First-principles data

cubic cuprous sulfide by r2SCAN => shear modulus of elasticity 23 GPa, elastic modulus 65 GPa
Mn10RhPd33I2 (space group Amm2, orthorhombic) by r2SCAN (remark: the magnetic order is undecided) => maximum local magnetic moment 4.21 μB, Js 0.01 T, abs((N_↑ − N_↓)/(N_↑ + N_↓)) at EF 1 %, E(lowest non-FM order) − E(FM) -38 meV per magnetic atom
calcium trifluoromethanesulfonate (space group R-3, rhombohedral) by the RPA on parting layers (on PBEsol's orbitals, with r²SCAN+rVV10's spacing and relaxation) => RPA exfoliation energy 4.3 meV/Å²
MoRe2C (space group P3m1), dilute Cu solute by r2SCAN => dilute heat of solution of Cu 0.83 eV, Cu solution enthalpy at saturation 0.83 eV, Cu solute misfit volume ΔV -2.4 Å3, excess of the dissolution enthalpy at saturation over its element-referenced value 0.00 eV
K2ZnS2 (space group Ibam, orthorhombic) by r2SCAN => self-trapped hole (STH) binding energy 0.28 eV, hole polaron level above the VBM 1.04 eV
CsTi6GaSi9Te2 (space group P-4m2) by r²SCAN+rVV10 => volume 17 Å^3/atom
Pt3Si (space group Pnma), (011) surface by r2SCAN => work function 5.4 eV
Mn4NiSb2 (space group I4/mcm, tetragonal) by r2SCAN => average surface energy γ_avg of the Wulff particle 0.77 J m⁻², Wulff area fraction of the main facet family 64 %, flatness of the equilibrium crystal shape 1, elongation of the Wulff shape 1.39, particle sphericity from the Wulff construction 0.86, formation energy at a particle size of 5 nm -0.074 eV per atom
actinium(III) oxide (space group Pbcn, orthorhombic) by r2SCAN => calculated density 8.66 g/cm^3, energy relative to competing phases 58 meV per atom, crystal binding energy relative to isolated atoms 6.66 eV per atom [experiment: Ac2O3 (hexagonal, P-3m1): density 9.19 g/cm³ (293 K)]
Sr2Sc2O5(0001) (space group R-3m, rhombohedral) by r²SCAN+rVV10 => γ_surf 0.4 J m⁻²
Mn2Ni2RhBi4 (space group P42/m, tetragonal) by r2SCAN => volume 22 Å^3/atom
SrCa3Hf4O12 (space group Pmc21), neutral O vacancy, O-rich by r2SCAN => E_form 7.2 eV